Formula  Space group  Method  Absorption of a small sphere in water (400 to 700 nm) [μm²/μm³]  Absorption of a small sphere in water (700 to 1350 nm) [μm²/μm³]
CaLaPd2Al4  Amm2  r2SCAN  19  7.0
Ni4GeSi3  Pm  r2SCAN  14  7.0